PET-OMat-S (machine-learned potential) gives a (001) slab of C<sub>3</sub>MnSc<sub>3</sub> (Cmcm) (11.7 Å thick film) a surface energy of 1.3 J/m2. r2SCAN+rVV10 gives a (100) slab of AsBa<sub>4</sub>Br<sub>5</sub> (Immm) (7.3 Å thick film) a surface energy of 0.6 J/m2.